Formula, Space group, System, Functional, B0 [GPa]
CdHgZn2Te4, "P3m1, No. 156", "SL with (m, n) = (1, 1)", LDA, 49
Mg3Sb2As2P2, "Cmm2, No. 35", "SL with (m, n) = (1, 1)", PET-OMAD-S (machine-learned potential), 48